Within r2SCAN, Y4InN5 (R-3m) is found to have a net magnetic moment μ of 0.00 μB per atom.
Within PBEsol, Ti5NbTe8 (Pm) is found to have a net magnetic moment μ of 0.00 μB per atom.